First-principles data

r2SCAN gives MnAu [Pm-3m] a mean density of states in a window of roughly ±0.4 eV centred on EF of 0.375 states/eV per atom and a largest single-site spin moment (m_max) of 4.158 μB. Experiment gives MnAu (phase not stated) an ordered moment of 4.6 μB (for Mn, neutron diffraction).
PBE+U predicts that FeZn2O3 (iron zinc oxide) [No. 15] has a ΔHf of -1.58 eV per atom.